First-principles data

Crystal & Space group & System & Method & Computed band gap [eV] \\
\hline
MgYPtGe2 & I-4m2 & - & HSE & 0.00 \\
InAlSe3 & C2/m & pressure: 1.5 GPa & vdW-DF-cx & 0.42 \\